transition-state theory on rev-vdW-DF2//r²SCAN+rVV10 run on Ru (0001), bare, reaction Ni(dmap)2 → C10H23N2NiO2* + H* (by C-H scission; Ni(dmap)2 = bis(1-dimethylamino-2-propoxo)nickel), 1.57 nm² cell, gas at 10 Pa (remark: this method missed its lab check on sticking probabilities; its electronic state is in doubt; the adsorbed molecule has a nearly broken bond; with estimated vibrations) finished: Arrhenius activation energy referenced to the adsorbed state at 250 °C = 0.33 eV, log10 of the rate constant from the adsorbed state in s⁻¹ at 250 °C = 9.8
RPBE//r²SCAN+rVV10 run on disordered RuO2 layer on Ru(0001), with 3.8 OH per nm² (a model of ruthenium's native oxide), reaction Ru(acac)3 → C15H20O6Ru* + H* (by C-H scission; Ru(acac)3 = tris(acetylacetonato)ruthenium), 1.57 nm² cell (remark: not checked against measurements; a product has no bond to the surface, and might desorb; its electronic state is in doubt; one patch of a glass that a learned potential made) finished: reaction energy to the adsorbed products relative to the separated reactants (annealed surface) = 1.12 eV
HSE06-D3(BJ)//r²SCAN+rVV10 run on amorphous TiO₂ with 4.1 OH/nm², reaction Ru(acac)2(CO)2 → Ru(acac)(CO)2* + acac* (Ru(acac)2(CO)2 = bis(acetylacetonato)dicarbonylruthenium), 1.46 nm² cell (remark: r2SCAN+rVV10 missed its lab check on barriers; a lower, reacted state exists; one patch of a glass that a learned potential made; the saddle may be that of another motion) finished: surface reaction barrier starting from the adsorbed state = 0.48 eV
transition-state theory on optB88-vdW//r²SCAN+rVV10 run on hydroxylated m-ZrO₂(1̄11), bridging OH coverage 4.5 nm⁻², reaction O-H* + Zr(NMe2)4 → O-Zr(NMe2)3* + HNMe2 (Zr(NMe2)4 = tetrakis(dimethylamido)zirconium) at a full inhibitor layer of acetylacetone (enol) (bound by Hacac + OH* → C5H7O2* + H2O; 3.0 per nm²), 1.33 nm² cell, gas at 10 Pa (remark: not checked against measurements; the inhibitors move aside, over an unknown barrier; with estimated vibrations) finished: log10(r_net / s⁻¹) per site at 150 °C, competing reactions neglected = -31.7, log10(r_net / s⁻¹) per site at 250 °C, competing reactions neglected = -27.1, log10(r_net / s⁻¹) per site at 350 °C, competing reactions neglected = -23.9
r²SCAN+rVV10 run on Si₀.₅Ge₀.₅(100) with OH on the Si end and H on the Ge end of each dimer, placed on alternate sides of the row, inhibitor layer of (dimethylamino)trimethylsilane (bound by SiMe3(NMe2) + H* → SiC3H9* + C2H7N), 1.22 nm² cell (remark: this method missed its lab check on layers' densities and losses) finished: differential reaction energy per molecule between coverages of 0 and 0.8 nm⁻² = -1.09 eV
HSE06-D3(BJ)//r²SCAN+rVV10 run on a-WO₃ surface (4.1 OH nm⁻²) representing the native oxide of tungsten, reaction O-H* + Ru(EtCp)(dmpd) → O-Ru(dmpd)* + EtCpH (Ru(EtCp)(dmpd) = (2,4-dimethylpentadienyl)(ethylcyclopentadienyl)ruthenium), 1.46 nm² cell (remark: r2SCAN+rVV10 missed its lab check on barriers; one patch of a glass that a learned potential made) finished: surface reaction barrier starting from the adsorbed state = 0.84 eV, ETS relative to the separated reactants = -0.35 eV
optB88-vdW//r²SCAN+rVV10 run on Cu (111), bare, reaction [C7H5O2]* + HfCl4 → Cl* + [C7H5O2]HfCl3* at a full inhibitor layer of benzoic acid (bound by PhCOOH → C7H5O2* + ½ H2; 5.4 per nm²), less one molecule per cell,, 1.48 nm² cell (remark: not checked against measurements; the top may be a constrained point on the way into the layer) finished: ETS relative to the separated reactants = 0.64 eV
transition-state theory on optB88-vdW//r²SCAN+rVV10 run on amorphous SiO₂ with 4.1 OH/nm², bis(1-dimethylamino-2-propoxo)nickel adsorbed on a full inhibitor layer of (dimethylamino)trimethylsilane (bound by SiMe3(NMe2) + H* → SiC3H9* + C2H7N; 2.8 per nm²), 1.45 nm² cell (remark: not checked against measurements; crowded by its periodic images; one patch of a glass that a learned potential made; the slab has a lower form; with estimated vibrations) finished: log10 of the rate constant for non-dissociative desorption in s⁻¹ at 150 °C = 9.7, log10 of the rate constant for non-dissociative desorption in s⁻¹ at 250 °C = 11.5, log10 of the rate constant for non-dissociative desorption in s⁻¹ at 350 °C = 12.7
transition-state theory on optB88-vdW//r²SCAN+rVV10 run on bare TiN(100) surface, reaction [C4H7O2]* + Ru(EtCp)2 → EtCp* + [C4H7O2]Ru(EtCp)* (Ru(EtCp)2 = bis(ethylcyclopentadienyl)ruthenium) at a full inhibitor layer of butanoic acid (bound by nPrCOOH → C4H7O2* + ½ H2; 5.6 per nm²), less one molecule per cell,, 1.78 nm² cell, gas at 10 Pa (remark: not checked against measurements; a lower path may exist; from a constrained structure, not a true saddle; with estimated vibrations) finished: Arrhenius activation energy referenced to the adsorbed state at 250 °C = 5.67 eV, log10 of the rate constant from the adsorbed state in s⁻¹ at 250 °C = -41.1, lg of the reactive collision probability at the surface at 250 °C = -51.3
r²SCAN+rVV10 run on amorphous Al₂O₃ with 7.2 OH/nm², reaction O-[C3H9Si]* + WF6 → O-WF5* + [C3H9Si]F at a full inhibitor layer of (dimethylamino)trimethylsilane (bound by SiMe3(NMe2) + H* → SiC3H9* + C2H7N; 2.7 per nm²), 1.11 nm² cell (remark: not checked against measurements; one patch of a glass that a learned potential made; the slab has a lower form) finished: ETS relative to the separated reactants = 0.44 eV, surface reaction barrier starting from the adsorbed state = 0.90 eV, E(adsorbed products) − E(separated reactants) = -1.78 eV, overall energy change of reaction from isolated reactants to isolated products = -1.05 eV
transition-state theory on r²SCAN+rVV10 run on W (110), bare, reaction [C4H9S]* + HfCpCl3 → Cl* + [C4H9S]Hf(C5H5)Cl2 (HfCpCl3 = trichloro(cyclopentadienyl)hafnium) at a full inhibitor layer of butanethiol (bound by BuSH → C4H9S* + ½ H2; 6.1 per nm²), less one molecule per cell,, 1.48 nm² cell, gas at 10 Pa (remark: not checked against measurements; from a constrained structure, not a true saddle; the reference layer relaxed to a lower form; with estimated vibrations) finished: log10 of the first-order pre-exponential factor for reaction of the adsorbed species in s⁻¹ at 250 °C = 12.2, log10 of the rate constant from the adsorbed state in s⁻¹ at 250 °C = -3.9
optB88-vdW//r²SCAN+rVV10 run on a-MoO₃ with 4.1 OH/nm² (Mo native oxide model), bis(cyclopentadienyl)ruthenium adsorbed, 1.46 nm² cell (remark: not checked against measurements; a structure isn't fully relaxed; an electron probably moves on adsorption; its electronic state is in doubt; one patch of a glass that a learned potential made; the adsorbed molecule is an ion) finished: adsorption energy of the intact molecule, negative when bound = -1.19 eV